First-principles data

formula; space group; case; method; remark; birefringence (extraordinary less ordinary index); experiment
ZnCdC2O6; R-3; -; DFT (PBEsol); -; -0.255; -
rock-salt magnesium selenide; Fm3̄m; -; DFT (PBEsol); -; 0.000; -
CdTe (cadmium telluride); -; pressure: 3 GPa; DFT (PBEsol); -; 0.000; -
Al₂InScN₄; R3m; -; DFT (PBEsol); -; -0.003; -
rock-salt BaS; Fm-3m; at 1 GPa; DFT (PBEsol); -; 0.000; -
Pb₃CdF₈; Pm3̄m; -; DFT (PBEsol); -; 0.000; -
Mo₂PbSrO₈; I4̄; -; DFT (PBEsol); -; -0.048; -
PbSr₃F₈; Pm3̄m; -; DFT (PBEsol); -; 0.000; -
ordered Na₁.₇₅Li₀.₂₅Se; P4̄3m; -; DFT (PBEsol); -; 0.000; -
zinc-blende CdS; F-43m; -; DFT (PBEsol); -; 0.000; CdS (P63mc): size of the birefringence 0.014 (single crystal, at 550 nm)
BaPb3Se4; Pm-3m; -; DFT (PBE); -; 0.000; -
ordered In₀.₅Sc₀.₅N; P4̄m2; keeping the InGaN₂ lattice; DFT (PBEsol); doubtful; -0.026; -
LiI (lithium iodide); Fm3̄m; -; DFT (PBEsol); -; 0.000; -